1. HCl-modified H-Si(110) (originally one H on each top Si, 4.8 HCl/nm² added), recoil ejection of H from the surface, primary knock-on atom H, 0.81 Å deeper than the outermost atom, 1 H–Si bond to the slab, directed along the normal toward vacuum, 1.25 nm² cell, 0 K: r²SCAN (remark: Bader's method divides the host's own bonds unreliably) mean Bader charge of the Si bonded to it (before the kick) 1.98 e